Calculated properties

NaLaSn2O6 [#146] was studied in SevenNet-l3i5 (machine-learned potential) (remark: doubtful: the cell is unstable against strain in DFT), where its B0 equals 124 GPa.
In2GaSb2As [#156] was studied in DFT-PBEsol (remark: metallic, and in good metals electrons carry most of the heat; the lattice part leaves out scattering by electrons, so may be too high), where its lowest optical-branch frequency at the BZ center (negative for an imaginary mode) equals 32.17 cm⁻¹, its κl,avg (300 K) equals 9.687 W m-1 K-1, its lattice thermal conductivity perpendicular to the c axis at 300 K equals 10.32 W m-1 K-1, its c-axis lattice thermal conductivity at 300 K equals 8.417 W m-1 K-1 and its average κL at 300 K (isotopically pure) equals 9.736 W m-1 K-1.
Within PET-OMat-S (machine-learned potential), Mo4CoP [#97] is found to have an elastic stiffness constant C44 of 110.0 GPa, a Poisson's ratio (Hill) of 0.332, a longitudinal wave velocity of the polycrystalline aggregate of 6.308 km/s, a shear sound speed (polycrystalline) of 3.164 km/s and a Debye temperature (elastic) of 438.1 K.
Within DFT-PBEsol, BaMg4Ge3 [P4/mmm] is found to have an elastic stiffness constant C33 of 92.70 GPa, an elastic stiffness constant C44 of 43.80 GPa, a Poisson's ratio (Hill) of 0.188, a longitudinal wave velocity of the polycrystalline aggregate of 5.046 km/s, a shear sound speed (polycrystalline) of 3.129 km/s and a Debye temperature (elastic) of 361.0 K.
Within DFT (r2SCAN), Mg2AlGeP [#11] is found to have a near-Fermi-level density of states (DOS, window half-width ≈ 0.2 eV) of 0.097 states/eV per atom.
Within DFT-PBEsol, LaAl2C2 [P-3m1] is found to have an elastic stiffness constant C33 of 283.7 GPa, an elastic stiffness constant C44 of 136.6 GPa, an intraband plasma frequency ωp (isotropic average) of 4.493 eV, an intraband plasma energy for polarisation parallel to the basal plane of 5.409 eV, an ωp ∥ c of 1.429 eV and a mean ρ0 × λ over crystal directions of 16.79 10⁻¹⁶ Ω m².
Within vdW-DF3-opt1, ZrRuAl2 [#216] (remark: doubtful: the gap is so narrow that the bands may be inverted) is found to have a mh* (harmonic average over directions) of 0.424 m₀.
PdPbF6 [#148] (under biaxial strain of +1% in the (0001) plane) was studied in DFT (r2SCAN), where its lowest optical-branch frequency at the BZ center (negative for an imaginary mode) equals 87.92 cm⁻¹, its direction-averaged optical dielectric constant equals 3.491 and its polarization-averaged long-wavelength refractive index equals 1.869.
V4PdZn [P4/mmm] was studied in DFT (LDA), where its calculated energy band gap equals 0.00 eV.
AgSn2 [#225] was studied in PET-OMat-S (machine-learned potential), where its cell volume per atom equals 26.1 Å³/atom.
Within DFT (r2SCAN), LuSc3S4F4 [I4mm] (+1.5% biaxial strain in the (110) plane) is found to have a lowest optical-branch frequency at the BZ center (negative for an imaginary mode) of 77.29 cm⁻¹.
ZrPt2S2Te4 [P3m1] (at 0.5 GPa) was studied in r2SCAN+rVV10, where its lattice parameter a equals 3.838 Å, its unit-cell parameter c equals 16.82 Å, its ρ equals 8.170 g/cm3, its average distance from each atom to its closest neighbor equals 2.665 Å, its minimum first-shell distance around Te equals 2.645 Å and its longest Te bond length in the first coordination shell equals 2.879 Å.
ordered ScAuSn0.75Ge0.25 [#215] was studied in PET-OMat-S (machine-learned potential), where its cell volume per atom equals 22.5 Å³/atom.
CuScAl4O8 [#160] was studied in hybrid DFT (HSE06), where its cell volume per atom equals 9.8 Å³/atom.
PbZnSeTe [#9] (cell parameters taken from CdZnSeTe) was studied in TPSSh, where its calculated minimum direct band gap equals 1.412 eV.
Rb2VCl3F [Immm] (+2.4% uniaxial strain along [001]) was studied in PBEsol+U (remark: not the ground state), where its maximum local spin moment equals 2.705 μ_B.
LiSrIrH6 [#216] was studied in DFT (r2SCAN), where its calculated energy band gap equals 3.79 eV.
ordered Cd0.25Hg0.5Zn0.25Te [#115] was studied in GAM, where its B0 equals 29 GPa.
AgSi [#11] was studied in DFT-PBEsol, where its near-Fermi-level density of states (DOS, window half-width ≈ 0.2 eV) equals 0.276 states/eV per atom, its average Fermi velocity equals 8.558 10⁵ m/s, its intraband plasma frequency ωp (isotropic average) equals 6.059 eV and its mean ρ0 × λ over crystal directions equals 12.98 10⁻¹⁶ Ω m².
Ti4RhPd [#123] was studied in hybrid DFT (HSE06) (remark: without LO-TO splitting), where its top zone-centre optical mode equals 341 cm⁻¹.
Within WC, PtAu2Zn [#123] (cell parameters taken from NiAu2Zn) (remark: doubtful) is found to have an average Fermi velocity of 7.206 10⁵ m/s.
Within vdW-DF3-opt1, WZ AlAs is found to have a formation energy per atom of -0.50 eV per atom. Experiment gives AlAs (F-43m) a formation enthalpy of -27.8 kcal/mol (298 K).
ordered BiTe0.5S1.5 [#1] was studied in DFT-PBEsol, where its Hill shear modulus equals 7.91 GPa, its Young's modulus E in the Hill approximation equals 21.12 GPa, its largest normal-mode wavenumber at the simulation cell's Brillouin-zone center equals 453.9 cm⁻¹, its Poisson's ratio (Hill) equals 0.336, its longitudinal wave velocity of the polycrystalline aggregate equals 2.275 km/s and its shear sound speed (polycrystalline) equals 1.131 km/s.
Within DFT (r2SCAN), CdCN2 [#122] (cell parameters taken from ZnCN2) is found to have a lowest optical-branch frequency at the BZ center (negative for an imaginary mode) of -87.28 cm⁻¹, a polarization-averaged long-wavelength refractive index of 2.001 and a birefringence (ne − no) of 0.346.
Sr2SeH2 [#139] (strained +4.5% in shear between [110] and [001]) was studied in DFT (LDA), where its ΔE vs. the undeformed cell equals 2.588 meV per atom and its shearing stress (τ) equals 0.994 GPa.
Within hybrid DFT (HSE06), WVSiN [#25] (remark: doubtful: it includes the strain energy of another functional's geometry) is found to have a formation energy per atom of -0.28 eV per atom.
K2Pt3Te4 [#69] was studied in hybrid DFT (HSE06), where its lattice parameter a equals 6.761 Å, its lattice constant b equals 12.28 Å, its unit-cell parameter c equals 13.64 Å, its ρ equals 6.886 g/cm3, its average distance from each atom to its closest neighbor equals 2.852 Å and its average distance from Pt to its 4 nearest neighbors equals 2.621 Å.
HfSn2Se6 [C2/m] was studied in rVV10, where its near-Fermi-level density of states (DOS, window half-width ≈ 0.2 eV) equals 0.192 states/eV per atom, its Hill shear modulus equals 16.51 GPa, its Young's modulus E in the Hill approximation equals 42.73 GPa and its Poisson's ratio (Hill) equals 0.294.
ordered In0.5Al0.5P0.25Sb0.75 [#115] was studied in WC, where its calculated minimum direct band gap equals 0.333 eV.
AsPO4 [#63] was studied in DFT-PBEsol, where its lowest optical-branch frequency at the BZ center (negative for an imaginary mode) equals -34.00 cm⁻¹, its direction-averaged optical dielectric constant equals 3.745 and its polarization-averaged long-wavelength refractive index equals 1.935.
Zr4AsC2S [#187] (cell parameters taken from Zr4AsN2S) was studied in DFT-PBEsol, where its near-Fermi-level density of states (DOS, window half-width ≈ 0.2 eV) equals 0.403 states/eV per atom.
Within GAM, Ti2Ir [#140] (cell parameters taken from Zr2Ir) is found to have a lowest optical-branch frequency at the BZ center (negative for an imaginary mode) of 40.64 cm⁻¹.